* TaK2SbO6 (space group P4/mmm, no. 123): LDA (remark: doubtful) hole mass (harmonic mean over directions) 1.188 m_e
* W3MoO12 (space group P4mm), at 12 GPa: PBE (remark: doubtful) hole mass (harmonic mean over directions) 1.595 m_e
* NiO (space group R-3m), +1.2% uniaxial strain along [0001]: revPBE (remark: doubtful) hole mass (harmonic mean over directions) 1.167 m_e; vs observed: unstrained NiO (rocksalt, Fm-3m): hole mass = 6 m_e
* Ga2InBN4 (space group P3m1, no. 156), at 12 GPa: LAK hole mass (harmonic mean over directions) 0.668 m_e
* ZnMg2O3 (space group P3m1, no. 156), (0001)-plane biaxial strain: -0.8%: LDA hole mass (harmonic mean over directions) 1.008 m_e, energy relative to the unstrained cell 0.999 meV/atom, mean in-plane stress, positive in tension -1.578 GPa
* SiO2 (space group I-4m2), -0.75% biaxial strain in the (100) plane: WC hole mass (harmonic mean over directions) 1.931 m_e
* Zn4SSe2Te (space group Cm, no. 8): PBEsol hole mass (harmonic mean over directions) 0.240 m_e
* SnSSe (space group P3m1, no. 156): PBE+D3(BJ) hole mass (harmonic mean over directions) 0.613 m_e